Simulation summary

## Li3TbAs2 (#164)
ab initio molecular dynamics (r2SCAN, at a learned potential's melting point) results
remark: with its light atoms made heavier
AIMD mean atomic diffusivity in the liquid at the calculated Tm: 5.9 10⁻⁵ cm²/s